TiNbCrMn intermetallic in F-43m, No. 216; r2SCAN; magnetic polarization J: 0.34 T; spin polarization of the density of states at the Fermi level: -72 %